Calculated properties

Within HSE06 on r2SCAN geometries, an O atom (bonded to 3 In; 3.95 Å from the defect) at an O vacancy holding one H (charge -1; as H on metal; the missing O was bonded to 2 In and 1 Ga; nearest metals In at 1.6 Å, In at 2.0 Å, In at 2.9 Å, In at 3.5 Å and Ga at 3.5 Å) in amorphous InGaZnO4 of low density (5.24 g/cm³) (remark: such values missed their lab check; a learned potential made the glass; metals trap two of the electrons, and in HSE06 such forms are almost never as stable as charge +1) is found to have a quadrupole coupling C_Q of ¹⁷O of 3.79 MHz.